* Be1 Ru1 Si1 (I4mm): GGA-PBEsol minimum optical phonon frequency ω_min at the Γ point (imaginary modes negative) 289.6 1/cm